First-principles data

AlNbCN (#156), neutral antisite N on the Al sublattice (next to 4 C), 36-site supercell, all Δμ = 0 relative to the elemental phases; PET-OMat-S (machine-learned potential); energy of formation 4.81 eV
Ga6Al2NP7 (#8), neutral Al vacancy (site 2 of 2), 48-site supercell, all Δμ = 0 relative to the elemental phases; DFT (r2SCAN); energy of formation 5.16 eV
Mg4Rh2AuCu (#166), neutral Au vacancy, 32-site supercell, all Δμ = 0 relative to the elemental phases; r2SCAN-L (remark: doubtful: it includes the strain energy of another functional's geometry); energy of formation 1.26 eV
InGa2TeSe2 (P3m1), neutral Ga vacancy (next to 1 In and 3 Se), 48-atom cell, from the pure elements; optB88-vdW (remark: doubtful: it includes the strain energy of another functional's geometry); energy of formation 2.12 eV
half-Heusler NbCoGe, neutral Nb vacancy, 48-site supercell, all Δμ = 0 relative to the elemental phases; PET-OMat-S (machine-learned potential); energy of formation 3.71 eV
ordered BaIn0.5Ga1.5 (#69), neutral antisite In on the Ga sublattice (site 1 of 2), 24-site supercell, all Δμ = 0 relative to the elemental phases; hybrid DFT (HSE06) (remark: doubtful: it includes the strain energy of another functional's geometry); energy of formation 0.13 eV
Ca3Pt7Cu2 (#12), neutral Ca vacancy (16-fold site), 36-site supercell, all Δμ = 0 relative to the elemental phases; DFT (PBEsol); energy of formation 3.38 eV
NbMnFeAl (#216), neutral antisite Al on the Nb sublattice, 32-site supercell, all Δμ = 0 relative to the elemental phases; PET-OMat-S (machine-learned potential); energy of formation 0.18 eV
Al7As3Sb4 (#160), neutral Sb vacancy (site 3 of 4), 42-site supercell, all Δμ = 0 relative to the elemental phases; PBEsol+D3(BJ) (remark: doubtful: it includes the strain energy of another functional's geometry); energy of formation 3.18 eV
La2PdAgGe2 (P-6m2), neutral N interstitial, 24-atom cell, from the pure elements; DFT (r2SCAN); energy of formation -0.78 eV
Mo4S5SeTe2 (#6), neutral Li interstitial, 24-site supercell, all Δμ = 0 relative to the elemental phases; DFT (LDA) (remark: doubtful: it includes the strain energy of another functional's geometry); energy of formation -1.08 eV
AgGaBr2I2 (P1), neutral Ag-on-I antisite (site 2 of 2), 30-atom cell, from the pure elements; hybrid DFT (HSE06); energy of formation 1.87 eV
ordered TaW1.5Mo1.5 (#25), neutral antisite W on the Ta sublattice (next to 4 Mo, 4 Ta and 6 W), 32-site supercell, all Δμ = 0 relative to the elemental phases; r2SCAN+D3(BJ)-ATM (remark: doubtful: it includes the strain energy of another functional's geometry); energy of formation 0.31 eV
ordered Ta0.75Nb0.25P (#25), neutral P vacancy (site 1 of 4), 32-site supercell, all Δμ = 0 relative to the elemental phases; DFT (PBEsol); energy of formation 4.53 eV
Y2MnNi3Ga4 (#115), neutral Ga vacancy (site 2 of 3), 30-site supercell, all Δμ = 0 relative to the elemental phases; DFT (PBEsol); energy of formation 1.89 eV
Ge4Si11C (#8), neutral Si vacancy (site 2 of 11), 32-site supercell, all Δμ = 0 relative to the elemental phases; hybrid DFT (HSE06) (remark: doubtful: it includes the strain energy of another functional's geometry); energy of formation 3.17 eV
In4GaAlN6 (#143), neutral In vacancy (site 1 of 2), 36-site supercell, all Δμ = 0 relative to the elemental phases; r2SCAN+D3(BJ) (remark: doubtful: it includes the strain energy of another functional's geometry); energy of formation 6.52 eV
MgPd6Ag5 (#12), neutral Ag vacancy (site 1 of 3), 36-site supercell, all Δμ = 0 relative to the elemental phases; hybrid DFT (HSE06) (remark: doubtful: it includes the strain energy of another functional's geometry); energy of formation 1.46 eV
Zr2Sb (#139), neutral Sb vacancy, 30-atom supercell, Zr-rich conditions; hybrid DFT (HSE06) (remark: doubtful: it includes the strain energy of another functional's geometry); energy of formation 2.68 eV
Ca4Ir (#221), neutral Ir vacancy, 40-atom supercell, Ca-rich conditions; hybrid DFT (HSE06) (remark: doubtful: it includes the strain energy of another functional's geometry); energy of formation -0.49 eV
In4AlP2Sb3 (P1), neutral H interstitial, 30-atom cell, from the pure elements; DFT (r2SCAN); energy of formation 1.05 eV
YbAl2Si2 (#164), neutral H interstitial, 30-site supercell, all Δμ = 0 relative to the elemental phases; DFT (PBEsol); energy of formation 0.28 eV
bandylite (H4CuBO4Cl), neutral Cu vacancy, 44-site supercell, all Δμ = 0 relative to the elemental phases; DFT (r2SCAN); energy of formation 3.90 eV
Cs4TeHI (I4mm), neutral Cs vacancy (next to 2 H), 35-atom cell, from the pure elements; hybrid DFT (HSE06) (remark: doubtful: it includes the strain energy of another functional's geometry); energy of formation 2.52 eV
theta-Al2Cu (#140), neutral Al vacancy, 24-atom supercell, Al-rich conditions; PET-MAD-S 1.6 (machine-learned potential); energy of formation 1.39 eV
Ti5Ga3 (#15), neutral Ga vacancy (next to 2 Ga and 8 Ti), 32-atom supercell, Ga-rich conditions; MACE-MPA-0 (machine-learned potential); energy of formation 2.42 eV
TiNb2WAl12 (#35), neutral Nb vacancy (site 2 of 2), 48-site supercell, all Δμ = 0 relative to the elemental phases; PET-MAD-S 1.6 (machine-learned potential); energy of formation 2.85 eV
V2RhPt (#65), neutral antisite vanadium on the Pt sublattice, 32-site supercell, all Δμ = 0 relative to the elemental phases; hybrid DFT (HSE06) (remark: doubtful: it includes the strain energy of another functional's geometry); energy of formation 1.82 eV
Al2NP (Pmn21), neutral H interstitial, 32-atom cell, from the pure elements; DFT (LDA) (remark: doubtful: it includes the strain energy of another functional's geometry); energy of formation 0.20 eV
Pb3SnTe4 (#65), neutral Pb vacancy (site 2 of 2), 32-site supercell, all Δμ = 0 relative to the elemental phases; DFT (r2SCAN); energy of formation 1.67 eV
KNa2YCl6 (#146), neutral Na vacancy (site 1 of 2), 30-site supercell, all Δμ = 0 relative to the elemental phases; SevenNet-0 (machine-learned potential); energy of formation 3.14 eV
HfTe5, neutral antisite Hf on the Te sublattice (site 5 of 5) in a sheet, 30-atom supercell, Hf-rich conditions; hybrid DFT (HSE06) (remark: doubtful: a label or description may not fit the structure that was computed); energy of formation -1.72 eV